regular Si-O bond near the interface of SiO2 on the polar faces of GaN, 1.3 Å into the amorphous SiO2 from interface 1, the Ga face, (0001), of GaN against SiO2, total charge 0, reaction: Si-O + H2O → Si-OH + H-O by r²SCAN (remark: one path at one site in one model; an end point may not be fully relaxed; more than one step, with one saddle converged; the products have a lower arrangement; only H's modes are counted, with one too many at the saddle; not checked against measurements) → zero-point energy contribution to the forward reaction barrier for hydrogen (¹H) 0.009 eV, forward-barrier shift from zero-point motion with deuterium 0.006 eV, zero-point energy correction to the reverse barrier for hydrogen 0.032 eV, zero-point contribution to the barrier of the back reaction with deuterium 0.023 eV, ZPE correction to the reaction energy (H) -0.023 eV, zero-point energy correction to the reaction energy, with deuterium -0.017 eV
SiO2 on Si0.75Ge0.25(001) coherently strained to Si, Si dangling bond (backed by two Si and one Ge, a model of the Pb1 centre) near the interface, 1.0 Å into the Si0.75Ge0.25 from interface 1, total charge -1, reaction: Si-H + H in a bond of the channel → bare Si + H2 by r²SCAN (remark: one path at one site in one model; the bonds that change differ from those named; the reactants have a lower arrangement; the products have a lower arrangement; only H's modes are counted; the same calculation in HSE06 missed its lab check) → zero-point energy contribution to the forward reaction barrier for hydrogen (¹H) -0.134 eV, forward-barrier shift from zero-point motion with deuterium -0.094 eV, zero-point energy correction to the reverse barrier for hydrogen -0.064 eV, zero-point contribution to the barrier of the back reaction with deuterium -0.045 eV, ZPE correction to the reaction energy (H) -0.069 eV, zero-point energy correction to the reaction energy, with deuterium -0.049 eV
regular Si-N bond near the interface of nitrided SiO2 on the polar faces of 4H-SiC, 0.3 Å into the amorphous SiO2 from interface 1, the Si face, (0001), of 4H-SiC against nitrided SiO2, total charge 0, reaction: Si-N + H2 → Si-H + H-N by r²SCAN (remark: one path at one site in one model; more than one step, with one saddle converged; only H's modes are counted, with one too many at the saddle; not checked against measurements) → zero-point energy contribution to the forward reaction barrier for hydrogen (¹H) 0.111 eV, forward-barrier shift from zero-point motion with deuterium 0.078 eV, zero-point energy correction to the reverse barrier for hydrogen -0.031 eV, zero-point contribution to the barrier of the back reaction with deuterium -0.022 eV, ZPE correction to the reaction energy (H) 0.142 eV, zero-point energy correction to the reaction energy, with deuterium 0.100 eV
Si dangling bond back-bonded to two Si and one O near the SiO2/Si(001) interface, 1.2 Å into the Si from interface 1, total charge 0, reaction: Si-H → H in one of that atom's back bonds by r²SCAN (remark: one path at one site in one model; only H's modes are counted; the same calculation in HSE06 missed its lab check) → zero-point energy contribution to the forward reaction barrier for hydrogen (¹H) -0.058 eV, forward-barrier shift from zero-point motion with deuterium -0.041 eV, zero-point energy correction to the reverse barrier for hydrogen -0.039 eV, zero-point contribution to the barrier of the back reaction with deuterium -0.028 eV, ZPE correction to the reaction energy (H) -0.019 eV, zero-point energy correction to the reaction energy, with deuterium -0.013 eV
an O vacancy near the interface of amorphous SiO2 on amorphous InGaZnO4 (model 2), 1.8 Å into the amorphous SiO2 from interface 1, total charge 0, reaction: Si-Si + HCl → Si-Cl + H-Si by r²SCAN (remark: one path at one site in one model; may include a change elsewhere in the stack; only H's modes are counted, with one too many at the saddle; not checked against measurements) → zero-point energy contribution to the forward reaction barrier for hydrogen (¹H) -0.070 eV, forward-barrier shift from zero-point motion with deuterium -0.050 eV, zero-point energy correction to the reverse barrier for hydrogen -0.111 eV, zero-point contribution to the barrier of the back reaction with deuterium -0.078 eV, ZPE correction to the reaction energy (H) 0.041 eV, zero-point energy correction to the reaction energy, with deuterium 0.029 eV
gallium dangling bond back-bonded to three nitrogen atoms near the interface of HfO2 with the (0001) surface of GaN, 0.7 Å into the GaN from interface 1, the Ga face, (0001), of GaN against HfO2, total charge 0, reaction: Ga• + H2 → Ga-H + H by r²SCAN (remark: one path at one site in one model; the end was held apart, and is no minimum; the released atom ends up bonded, not free; a doubtful saddle; no saddle lies above both ends; only H's modes are counted; not checked against measurements) → zero-point energy contribution to the forward reaction barrier for hydrogen (¹H) -0.109 eV, forward-barrier shift from zero-point motion with deuterium -0.077 eV, zero-point energy correction to the reverse barrier for hydrogen 0.000 eV, zero-point contribution to the barrier of the back reaction with deuterium 0.000 eV, ZPE correction to the reaction energy (H) -0.109 eV, zero-point energy correction to the reaction energy, with deuterium -0.077 eV
an As dangling bond (backed by one Al, one Ga and one In) near the interface of Al2O3 on As-terminated In0.5Ga0.5As(001), 1.0 Å into the In0.5Ga0.5As from interface 2, the lower As-terminated (001) face of In0.5Ga0.5As against Al2O3, total charge 0, reaction: As-H → bare As + H in a nearby bond by r²SCAN (remark: one path at one site in one model; the bonds that change differ from those named; the products have a lower arrangement; only H's modes are counted; not checked against measurements) → zero-point energy contribution to the forward reaction barrier for hydrogen (¹H) -0.122 eV, forward-barrier shift from zero-point motion with deuterium -0.087 eV, zero-point energy correction to the reverse barrier for hydrogen -0.108 eV, zero-point contribution to the barrier of the back reaction with deuterium -0.076 eV, ZPE correction to the reaction energy (H) -0.014 eV, zero-point energy correction to the reaction energy, with deuterium -0.010 eV
non-defect O atom near the interface of a-In3GaZn2O8 with an a-HfO2 overlayer, 1.6 Å into the amorphous In3GaZn2O8 from interface 2, total charge +1, reaction: O-H → H on another O, sought towards the channel's middle by r²SCAN (remark: one path at one site in one model; the end is hardly a minimum; the reactants have a lower arrangement; the products have a lower arrangement; only H's modes are counted, with one too many at the saddle; not checked against measurements) → zero-point energy contribution to the forward reaction barrier for hydrogen (¹H) -0.072 eV, forward-barrier shift from zero-point motion with deuterium -0.051 eV, zero-point energy correction to the reverse barrier for hydrogen -0.047 eV, zero-point contribution to the barrier of the back reaction with deuterium -0.033 eV, ZPE correction to the reaction energy (H) -0.026 eV, zero-point energy correction to the reaction energy, with deuterium -0.018 eV
non-defect O atom near the interface of a-In2O3 with an a-HfO2 overlayer, 5.5 Å into the amorphous HfO2 from interface 2, total charge +1, reaction: O-H → H on another O, sought towards the channel's middle by r²SCAN (remark: one path at one site in one model; the reactants have a lower arrangement; only H's modes are counted; not checked against measurements) → zero-point energy contribution to the forward reaction barrier for hydrogen (¹H) -0.135 eV, forward-barrier shift from zero-point motion with deuterium -0.096 eV, zero-point energy correction to the reverse barrier for hydrogen -0.134 eV, zero-point contribution to the barrier of the back reaction with deuterium -0.095 eV, ZPE correction to the reaction energy (H) -0.001 eV, zero-point energy correction to the reaction energy, with deuterium -0.001 eV
Si_db (back-bonded to two Si and one O) in the vicinity of the interface of HfO2/SiO2 on a Si(001) substrate (model no. 2), 0.5 Å into the Si from interface 1, the upper (001) face of Si against SiO2, total charge 0, reaction: Si• + H2 → Si-H + H by r²SCAN (remark: one path at one site in one model; the released atom ends up bonded, not free; only H's modes are counted; the same calculation in HSE06 missed its lab check) → zero-point energy contribution to the forward reaction barrier for hydrogen (¹H) -0.072 eV, forward-barrier shift from zero-point motion with deuterium -0.051 eV, zero-point energy correction to the reverse barrier for hydrogen -0.184 eV, zero-point contribution to the barrier of the back reaction with deuterium -0.130 eV, ZPE correction to the reaction energy (H) 0.112 eV, zero-point energy correction to the reaction energy, with deuterium 0.079 eV
an O vacancy near the interface of amorphous HfO2 on amorphous InGa3Zn2O8, 6.3 Å into the amorphous InGa3Zn2O8 from interface 2, total charge +1, reaction: H in the O vacancy → the vacancy + H on a nearby anion by r²SCAN (remark: one path at one site in one model; only H's modes are counted; not checked against measurements) → zero-point energy contribution to the forward reaction barrier for hydrogen (¹H) -0.066 eV, forward-barrier shift from zero-point motion with deuterium -0.047 eV, zero-point energy correction to the reverse barrier for hydrogen -0.181 eV, zero-point contribution to the barrier of the back reaction with deuterium -0.128 eV, ZPE correction to the reaction energy (H) 0.115 eV, zero-point energy correction to the reaction energy, with deuterium 0.081 eV
regular Si-Si bond near the interface of SiO2 on relaxed Si0.25Ge0.75(001), 0.7 Å into the Si0.25Ge0.75 from interface 2, total charge +1, reaction: Si-H-Si → Si-Si + H on a nearby anion by r²SCAN (remark: one path at one site in one model; the products have a lower arrangement; only H's modes are counted; not checked against measurements) → zero-point energy contribution to the forward reaction barrier for hydrogen (¹H) -0.077 eV, forward-barrier shift from zero-point motion with deuterium -0.055 eV, zero-point energy correction to the reverse barrier for hydrogen -0.174 eV, zero-point contribution to the barrier of the back reaction with deuterium -0.123 eV, ZPE correction to the reaction energy (H) 0.096 eV, zero-point energy correction to the reaction energy, with deuterium 0.068 eV
O vacancy close to the Ge(001)/Al2O3 interface, 0.4 Å into the amorphous Al2O3 from interface 1, the upper (001) face of Ge against Al2O3, total charge +1, reaction: H in the O vacancy → the vacancy + H on a nearby anion by r²SCAN (remark: one path at one site in one model; an end point may not be fully relaxed; may include a change elsewhere in the stack; the products have a lower arrangement; only H's modes are counted, with one too many at the saddle; not checked against measurements) → zero-point energy contribution to the forward reaction barrier for hydrogen (¹H) 0.090 eV, forward-barrier shift from zero-point motion with deuterium 0.064 eV, zero-point energy correction to the reverse barrier for hydrogen -0.006 eV, zero-point contribution to the barrier of the back reaction with deuterium -0.004 eV, ZPE correction to the reaction energy (H) 0.096 eV, zero-point energy correction to the reaction energy, with deuterium 0.068 eV
non-defect O atom near the interface of a-InGaZnO4 with an a-HfO2 overlayer, 4.1 Å into the amorphous InGaZnO4 from interface 2, total charge +1, reaction: O-H → H on another O, sought towards the channel's middle by r²SCAN (remark: one path at one site in one model; the end is hardly a minimum; the products have a lower arrangement; only H's modes are counted, with one too many at the saddle; not checked against measurements) → zero-point energy contribution to the forward reaction barrier for hydrogen (¹H) -0.070 eV, forward-barrier shift from zero-point motion with deuterium -0.050 eV, zero-point energy correction to the reverse barrier for hydrogen -0.044 eV, zero-point contribution to the barrier of the back reaction with deuterium -0.031 eV, ZPE correction to the reaction energy (H) -0.026 eV, zero-point energy correction to the reaction energy, with deuterium -0.018 eV
O vacancy near the interface of amorphous Al2O3 on bixbyite In2O3(001), 1.1 Å into the amorphous Al2O3 from interface 2, total charge +1, reaction: H in the O vacancy → the vacancy + H on a nearby anion by r²SCAN (remark: one path at one site in one model; an end point may not be fully relaxed; more than one step, with one saddle converged; the products have a lower arrangement; only H's modes are counted, with one too many at the saddle; not checked against measurements) → zero-point energy contribution to the forward reaction barrier for hydrogen (¹H) 0.111 eV, forward-barrier shift from zero-point motion with deuterium 0.079 eV, zero-point energy correction to the reverse barrier for hydrogen -0.005 eV, zero-point contribution to the barrier of the back reaction with deuterium -0.003 eV, ZPE correction to the reaction energy (H) 0.116 eV, zero-point energy correction to the reaction energy, with deuterium 0.082 eV
non-defect O atom near the interface of a-InGaZn4O7 with an a-Al2O3 overlayer, 6.7 Å into the amorphous InGaZn4O7 from interface 2, total charge +1, reaction: O-H → H on another O, sought towards the channel's middle by r²SCAN (remark: one path at one site in one model; the products have a lower arrangement; only H's modes are counted; not checked against measurements) → zero-point energy contribution to the forward reaction barrier for hydrogen (¹H) -0.126 eV, forward-barrier shift from zero-point motion with deuterium -0.089 eV, zero-point energy correction to the reverse barrier for hydrogen -0.143 eV, zero-point contribution to the barrier of the back reaction with deuterium -0.101 eV, ZPE correction to the reaction energy (H) 0.017 eV, zero-point energy correction to the reaction energy, with deuterium 0.012 eV
O vacancy in the vicinity of the a-InGaZnO4/a-Al2O3 interface, 5.1 Å into the amorphous Al2O3 from interface 1, total charge +1, reaction: H in the O vacancy → the vacancy + H on a nearby anion by r²SCAN (remark: one path at one site in one model; only H's modes are counted; not checked against measurements) → zero-point energy contribution to the forward reaction barrier for hydrogen (¹H) -0.066 eV, forward-barrier shift from zero-point motion with deuterium -0.047 eV, zero-point energy correction to the reverse barrier for hydrogen -0.150 eV, zero-point contribution to the barrier of the back reaction with deuterium -0.106 eV, ZPE correction to the reaction energy (H) 0.084 eV, zero-point energy correction to the reaction energy, with deuterium 0.060 eV
an N vacancy near the interface of Si3N4 on the polar faces of Al0.25Ga0.75N, 1.4 Å into the Al0.25Ga0.75N from interface 1, the metal face, (0001), of Al0.25Ga0.75N against Si3N4, total charge +1, reaction: the N vacancy + H2 → 2 H on its cations by r²SCAN (remark: one path at one site in one model; the start was held apart, and is no minimum; a doubtful saddle; no saddle lies above both ends; only H's modes are counted; not checked against measurements) → zero-point energy contribution to the forward reaction barrier for hydrogen (¹H) 0.000 eV, forward-barrier shift from zero-point motion with deuterium 0.000 eV, zero-point energy correction to the reverse barrier for hydrogen 0.059 eV, zero-point contribution to the barrier of the back reaction with deuterium 0.042 eV, ZPE correction to the reaction energy (H) -0.059 eV, zero-point energy correction to the reaction energy, with deuterium -0.042 eV
host Ga-O bond close to the interface of an amorphous Al2O3 film on amorphous InGa3Zn2O8, 0.9 Å into the amorphous InGa3Zn2O8 from interface 2, total charge 0, reaction: Ga-O + H2O → Ga-OH + H-O by r²SCAN (remark: one path at one site in one model; the reactants have a lower arrangement; only H's modes are counted, with one too many at the saddle; not checked against measurements) → zero-point energy contribution to the forward reaction barrier for hydrogen (¹H) -0.044 eV, forward-barrier shift from zero-point motion with deuterium -0.031 eV, zero-point energy correction to the reverse barrier for hydrogen -0.053 eV, zero-point contribution to the barrier of the back reaction with deuterium -0.038 eV, ZPE correction to the reaction energy (H) 0.009 eV, zero-point energy correction to the reaction energy, with deuterium 0.006 eV